Compound & Space group & Theory & Elastic constant C33 [GPa] & Elastic constant C44 [GPa] & Highest zone-centre vibration of the computed cell [cm⁻¹] & Poisson's ratio (Hill average) \\
\hline
lithium copper vanadium sulfide LiCu$_2$VS$_4$ & P-42m & DFT (LDA) & 43.96 & 4.33 & 496.9 & 0.305 \\